Simulation summary

## In-Ga-Zn oxide (amorphous, 2:1:3 metal atomic ratio), Zn atom (bonded to 4 O; 3.18 Å from the defect) at interstitial H (charge -1; as a hydroxyl; nearest metals Zn at 2.5 Å, Zn at 2.5 Å, In at 2.7 Å, Ga at 2.7 Å and Zn at 3.2 Å)
DFT-r2SCAN results
remark: not checked against measurements; a learned potential made the glass; it may ionize in a larger cell; metals trap two of the electrons, and in HSE06 such forms are almost never as stable as charge +1; without the cell's charged background, about 0.2 eV higher per unit of positive charge; with the core hole its sign may differ
Zn 1s BE shift (initial state only) vs. mean Zn BE of the defect-free film: 0.29 eV
ΔEB(Zn 1s, initial state) with respect to the same site in the defect-free cell: 0.10 eV

## amorphous indium-zinc oxide (1:5 In:Zn), Zn atom (with a share of the trapped electrons; neighbours O at 1.93, 2.05 and 2.25 Å; nearest metal Zn at 2.44 Å; 1.53 Å from the defect) at an O vacancy (charge 0; the missing O was bonded to 1 In and 3 Zn; nearest metals Zn at 1.5 Å, Zn at 2.0 Å, Zn at 2.4 Å, In at 2.5 Å and Zn at 3.1 Å)
DFT-r2SCAN results
remark: not checked against measurements; a learned potential made the glass; with the core hole its sign may differ
Zn 1s BE shift (initial state only) vs. mean Zn BE of the defect-free film: 0.87 eV
ΔEB(Zn 1s, initial state) with respect to the same site in the defect-free cell: 0.99 eV

## amorphous Ga-Zn oxide (Ga:Zn = 1:5), Zn atom (neighbours O at 1.91, 1.95 and 2.02 Å; H at 1.78 Å; nearest metal Zn at 2.95 Å; 1.78 Å from the defect) at an O vacancy holding two H (charge 0; as two H on metals; the missing O was bonded to 4 Zn; nearest metals Zn at 1.6 Å, Zn at 2.1 Å, Zn at 2.1 Å, Zn at 2.7 Å and Zn at 3.5 Å)
DFT-r2SCAN results
remark: not checked against measurements; a learned potential made the glass; includes a lasting rearrangement of the glass; with the core hole its sign may differ
Zn 1s BE shift (initial state only) vs. mean Zn BE of the defect-free film: 0.53 eV
ΔEB(Zn 1s, initial state) with respect to the same site in the defect-free cell: 0.83 eV

## In-Ga-Zn oxide (amorphous, 5:1:6 metal atomic ratio), Zn atom (bonded to 4 O; 3.18 Å from the defect) at interstitial H (charge +1; as a hydroxyl; nearest metals In at 2.5 Å, In at 2.6 Å, In at 2.7 Å, Ga at 2.7 Å and Zn at 3.0 Å)
DFT-r2SCAN results
remark: not checked against measurements; a learned potential made the glass; without the cell's charged background, about 0.2 eV higher per unit of positive charge; with the core hole its sign may differ
Zn 1s BE shift (initial state only) vs. mean Zn BE of the defect-free film: 0.01 eV
ΔEB(Zn 1s, initial state) with respect to the same site in the defect-free cell: -0.12 eV

## In-Ga-Zn oxide (amorphous, 1:3:6 metal atomic ratio), Zn atom (bonded to 4 O; 3.61 Å from the defect) at interstitial H (charge -1; as H on metal; nearest metals Zn at 1.6 Å, In at 2.2 Å, Zn at 2.6 Å, Ga at 2.7 Å and Ga at 3.1 Å)
DFT-r2SCAN results
remark: not checked against measurements; a learned potential made the glass; usually not the lowest form at this charge; includes a lasting rearrangement of the glass; without the cell's charged background, about 0.2 eV higher per unit of positive charge; with the core hole its sign may differ
Zn 1s BE shift (initial state only) vs. mean Zn BE of the defect-free film: 0.14 eV
ΔEB(Zn 1s, initial state) with respect to the same site in the defect-free cell: -0.02 eV

## amorphous gallium-zinc oxide (2:1 Ga:Zn), Zn atom (bonded to 4 O; to 5 O without the defect; 3.17 Å from the defect) at interstitial H (charge +1; as a hydroxyl; nearest metals Zn at 2.4 Å, Ga at 2.4 Å, Ga at 2.5 Å, Zn at 2.6 Å and Ga at 2.7 Å)
DFT-r2SCAN results
remark: not checked against measurements; a learned potential made the glass; without the cell's charged background, about 0.2 eV higher per unit of positive charge; with the core hole its sign may differ
Zn 1s BE shift (initial state only) vs. mean Zn BE of the defect-free film: 0.38 eV
ΔEB(Zn 1s, initial state) with respect to the same site in the defect-free cell: 0.18 eV

## amorphous indium-zinc oxide (1:1 In:Zn), Zn atom (neighbours O at 1.99, 2.01, 2.03 and 2.08 Å; nearest metal Zn at 2.96 Å; 2.26 Å from the defect) at interstitial H (charge +1; as a hydroxyl; nearest metals Zn at 2.3 Å, Zn at 2.3 Å, Zn at 2.6 Å, In at 2.6 Å and In at 2.8 Å)
DFT-r2SCAN results
remark: not checked against measurements; a learned potential made the glass; without the cell's charged background, about 0.2 eV higher per unit of positive charge; with the core hole its sign may differ
Zn 1s BE shift (initial state only) vs. mean Zn BE of the defect-free film: 0.46 eV
ΔEB(Zn 1s, initial state) with respect to the same site in the defect-free cell: 0.37 eV

## amorphous indium-zinc oxide (1:2 In:Zn), Zn atom (bonded to 4 O; 3.82 Å from the defect) at an O vacancy with one H 2.5 Å away (charge -1; as H on metal; the missing O was bonded to 1 In and 3 Zn; the metals nearest to the vacant site are In at 1.6 Å, Zn at 1.8 Å, Zn at 1.8 Å, Zn at 2.1 Å and In at 3.4 Å)
DFT-r2SCAN results
remark: not checked against measurements; a learned potential made the glass; it may ionize in a larger cell; metals trap two of the electrons, and in HSE06 such forms are almost never as stable as charge +1; without the cell's charged background, about 0.2 eV higher per unit of positive charge; with the core hole its sign may differ
Zn 1s BE shift (initial state only) vs. mean Zn BE of the defect-free film: 0.15 eV
ΔEB(Zn 1s, initial state) with respect to the same site in the defect-free cell: 0.15 eV

## amorphous indium-zinc oxide (2:1 In:Zn), Zn atom (bonded to 4 O; 3.87 Å from the defect) at an O vacancy holding two H (charge 0; as two H on metals; the missing O was bonded to 4 In; nearest metals In at 2.1 Å, In at 2.3 Å, In at 2.4 Å, In at 2.8 Å and Zn at 3.7 Å)
DFT-r2SCAN results
remark: not checked against measurements; a learned potential made the glass; with the core hole its sign may differ
Zn 1s BE shift (initial state only) vs. mean Zn BE of the defect-free film: 0.21 eV
ΔEB(Zn 1s, initial state) with respect to the same site in the defect-free cell: 0.01 eV

## In-Ga-Zn oxide (amorphous, 2:3:1 metal atomic ratio), Zn atom (bonded to 4 O; 2.19 Å from the defect) at an O vacancy (charge 0; the missing O was bonded to 1 In, 1 Ga and 1 Zn; nearest metals In at 1.8 Å, Ga at 2.0 Å, Zn at 2.2 Å, In at 3.3 Å and In at 3.5 Å)
DFT-r2SCAN results
remark: not checked against measurements; a learned potential made the glass; includes a lasting rearrangement of the glass; with the core hole its sign may differ
Zn 1s BE shift (initial state only) vs. mean Zn BE of the defect-free film: 0.11 eV
ΔEB(Zn 1s, initial state) with respect to the same site in the defect-free cell: 0.28 eV

## In-Ga-Zn oxide (amorphous, 3:1:1 metal atomic ratio), Zn atom (bonded to 5 O; to 4 O without the defect; 3.76 Å from the defect) at an O vacancy holding one H (charge -1; as H on metal; the missing O was bonded to 2 In and 2 Zn; nearest metals Zn at 1.8 Å, Zn at 1.9 Å, In at 2.1 Å, In at 2.6 Å and Zn at 3.7 Å)
DFT-r2SCAN results
remark: not checked against measurements; a learned potential made the glass; it may ionize in a larger cell; metals trap two of the electrons, and in HSE06 such forms are almost never as stable as charge +1; without the cell's charged background, about 0.2 eV higher per unit of positive charge; with the core hole its sign may differ
Zn 1s BE shift (initial state only) vs. mean Zn BE of the defect-free film: -0.21 eV
ΔEB(Zn 1s, initial state) with respect to the same site in the defect-free cell: 0.11 eV

## amorphous gallium-zinc oxide (1:2 Ga:Zn), Zn atom (bonded to 4 O; 2.52 Å from the defect) at interstitial H (charge -1; as a hydroxyl; nearest metals Ga at 2.4 Å, Zn at 2.4 Å, Zn at 2.5 Å, Zn at 2.6 Å and Zn at 2.7 Å)
DFT-r2SCAN results
remark: not checked against measurements; a learned potential made the glass; metals trap two of the electrons, and in HSE06 such forms are almost never as stable as charge +1; without the cell's charged background, about 0.2 eV higher per unit of positive charge; with the core hole its sign may differ
Zn 1s BE shift (initial state only) vs. mean Zn BE of the defect-free film: 0.59 eV
ΔEB(Zn 1s, initial state) with respect to the same site in the defect-free cell: 0.65 eV

## amorphous In-Ga-Zn oxide (In:Ga:Zn = 2:1:2), Zn atom (bonded to 3 O and 1 H; to 4 O without the defect; 1.71 Å from the defect) at an O vacancy with one H 2.3 Å away (charge -1; as H on metal; the missing O was bonded to 2 In and 1 Zn; the metals nearest to the vacant site are In at 1.6 Å, In at 1.8 Å, Zn at 2.3 Å, Zn at 2.8 Å and Zn at 3.3 Å)
DFT-r2SCAN results
remark: not checked against measurements; a learned potential made the glass; metals trap two of the electrons, and in HSE06 such forms are almost never as stable as charge +1; without the cell's charged background, about 0.2 eV higher per unit of positive charge; with the core hole its sign may differ
Zn 1s BE shift (initial state only) vs. mean Zn BE of the defect-free film: 0.68 eV
ΔEB(Zn 1s, initial state) with respect to the same site in the defect-free cell: 0.75 eV

## amorphous gallium-zinc oxide (1:1 Ga:Zn), Zn atom (bonded to 4 O; 2.92 Å from the defect) at interstitial H (charge -1; as H on metal; nearest metals Ga at 1.5 Å, Zn at 2.8 Å, Zn at 2.9 Å, Ga at 3.1 Å and Ga at 3.2 Å)
DFT-r2SCAN results
remark: not checked against measurements; a learned potential made the glass; usually not the lowest form at this charge; without the cell's charged background, about 0.2 eV higher per unit of positive charge; with the core hole its sign may differ
Zn 1s BE shift (initial state only) vs. mean Zn BE of the defect-free film: -0.07 eV
ΔEB(Zn 1s, initial state) with respect to the same site in the defect-free cell: -0.18 eV

## amorphous indium-zinc oxide (1:3 In:Zn), Zn atom (bonded to 4 O; 3.17 Å from the defect) at interstitial H (charge -1; as a hydroxyl; nearest metals Zn at 2.5 Å, Zn at 2.6 Å, Zn at 2.7 Å, Zn at 2.7 Å and In at 2.9 Å)
DFT-r2SCAN results
remark: not checked against measurements; a learned potential made the glass; it may ionize in a larger cell; metals trap two of the electrons, and in HSE06 such forms are almost never as stable as charge +1; includes a lasting rearrangement of the glass; without the cell's charged background, about 0.2 eV higher per unit of positive charge; with the core hole its sign may differ
Zn 1s BE shift (initial state only) vs. mean Zn BE of the defect-free film: -0.10 eV
ΔEB(Zn 1s, initial state) with respect to the same site in the defect-free cell: 0.01 eV

## In-Ga-Zn oxide (amorphous, 1:1:2 metal atomic ratio), Zn atom (bonded to 4 O; 2.59 Å from the defect) at interstitial H (charge -1; as a hydroxyl; nearest metals Zn at 2.5 Å, Zn at 2.6 Å, Ga at 2.7 Å, In at 2.9 Å and Zn at 3.0 Å)
DFT-r2SCAN results
remark: not checked against measurements; a learned potential made the glass; metals trap two of the electrons, and in HSE06 such forms are almost never as stable as charge +1; includes a lasting rearrangement of the glass; without the cell's charged background, about 0.2 eV higher per unit of positive charge; with the core hole its sign may differ
Zn 1s BE shift (initial state only) vs. mean Zn BE of the defect-free film: 0.77 eV
ΔEB(Zn 1s, initial state) with respect to the same site in the defect-free cell: 0.38 eV